Simulation summary

According to DFT-HSE06, N on O's site in amorphous In-Ga-Zn oxide (In:Ga:Zn = 2:1:3) (at an O site originally bonded to Ga at 1.78 Å, Zn at 1.88 Å, Zn at 1.97 Å) (remark: a learned potential made the glass; not checked against measurements, and a related check on crystals missed; one site in one model) has an energy of reaction of ½N2 with the oxygen vacancy of charge 0 to give a filled site of charge -1 (Fermi level at the bottom of the conduction band, negative if energetically favourable) of 1.02 eV and an energy of reaction of ½N2 with the oxygen vacancy of charge +2 to give a filled site of charge -1 (Fermi level at the bottom of the conduction band, negative if energetically favourable) of 0.73 eV.
According to DFT-r2SCAN, substitutional N at the O site in amorphous InGaZnO4 quenched at 3 K/ps (O site originally coordinated by Ga (1.87 Å), Zn (2.06 Å) and In (2.12 Å)) (remark: a learned potential made the glass; not checked against measurements, and a related check on crystals missed; one site in one model) has an energy of reaction of ½N2 with the oxygen vacancy of charge 0 to give a filled site of charge -1 (Fermi level at the bottom of the conduction band, negative if energetically favourable) of -0.08 eV and an energy of reaction of ½N2 with the oxygen vacancy of charge +2 to give a filled site of charge -1 (Fermi level at the bottom of the conduction band, negative if energetically favourable) of 0.19 eV.
At the DFT-r2SCAN level, one N atom replacing one O atom in amorphous In-Ga oxide (In:Ga atomic ratio 3:1) (O site originally coordinated by two Ga at 1.93 and 1.93 Å and one In at 2.13 Å) (remark: a learned potential made the glass; not checked against measurements, and a related check on crystals missed; one site in one model) shows an energy of reaction of ½N2 with the oxygen vacancy of charge 0 to give a filled site of charge -1 (Fermi level at the bottom of the conduction band, negative if energetically favourable) of 0.77 eV and an energy of reaction of ½N2 with the oxygen vacancy of charge +2 to give a filled site of charge -1 (Fermi level at the bottom of the conduction band, negative if energetically favourable) of 1.98 eV.
According to HSE06 (relaxed in HSE06), one Cl atom replacing one O atom in amorphous In-Ga oxide (In:Ga atomic ratio 1:2) (O site originally coordinated by two Ga at 1.84 and 1.88 Å and one In at 2.17 Å) (remark: a learned potential made the glass; not checked against measurements; one site in one model) has an energy of reaction of ½Cl2 with the oxygen vacancy of charge 0 to give a filled site of charge +1 (Fermi level at the bottom of the conduction band, negative if energetically favourable) of -1.91 eV and an energy of reaction of ½Cl2 with the oxygen vacancy of charge +2 to give a filled site of charge +1 (Fermi level at the bottom of the conduction band, negative if energetically favourable) of -0.59 eV.
According to HISS, one F atom replacing one O atom in amorphous In-Ga-Zn oxide (In:Ga:Zn atomic ratio 1:3:2) (O site coordinated by two Ga (1.84, 2.01 Å) and two Zn (1.98, 2.16 Å) in the pristine host) (remark: a learned potential made the glass; not checked against measurements; one site in one model) has an energy of reaction of ½F2 with the oxygen vacancy of charge 0 to give a filled site of charge +1 (Fermi level at the bottom of the conduction band, negative if energetically favourable) of -3.98 eV and an energy of reaction of ½F2 with the oxygen vacancy of charge +2 to give a filled site of charge +1 (Fermi level at the bottom of the conduction band, negative if energetically favourable) of -4.51 eV.
According to DFT-r2SCAN, one N atom replacing one O atom in amorphous In-Ga-Zn oxide (In:Ga:Zn atomic ratio 2:1:2) (site: O, original bond lengths: O–Zn 2.03 and 2.08 Å, O–In 2.11 and 2.25 Å) (remark: a learned potential made the glass; not checked against measurements, and a related check on crystals missed; one site in one model) has an energy of reaction of ½N2 with the oxygen vacancy of charge 0 to give a filled site of charge -1 (Fermi level at the bottom of the conduction band, negative if energetically favourable) of 0.78 eV and an energy of reaction of ½N2 with the oxygen vacancy of charge +2 to give a filled site of charge -1 (Fermi level at the bottom of the conduction band, negative if energetically favourable) of 1.65 eV.
At the HSE06 (relaxed in HSE06) level, one N atom replacing one O atom in amorphous In-Ga-Zn oxide (In:Ga:Zn atomic ratio 5:1:3) (site: O, original bond lengths: O–Zn 1.90 and 2.10 Å, O–In 2.11 and 2.15 Å) (remark: a learned potential made the glass; not checked against measurements, and a related check on crystals missed; one site in one model) shows an energy of reaction of ½N2 with the oxygen vacancy of charge +2 to give a filled site of charge -1 (Fermi level at the bottom of the conduction band, negative if energetically favourable) of 0.76 eV.
According to DFT-HSE06, one F atom replacing one O atom in amorphous In-Ga-Zn oxide (In:Ga:Zn atomic ratio 1:1:2) (oxygen site, original nearest neighbors: Ga 1.83 Å, Zn 1.95 Å, Zn 1.97 Å, Zn 2.05 Å) (remark: a learned potential made the glass; not checked against measurements; one site in one model) has an energy of reaction of ½F2 with the oxygen vacancy of charge 0 to give a filled site of charge +1 (Fermi level at the bottom of the conduction band, negative if energetically favourable) of -4.07 eV and an energy of reaction of ½F2 with the oxygen vacancy of charge +2 to give a filled site of charge +1 (Fermi level at the bottom of the conduction band, negative if energetically favourable) of -4.88 eV.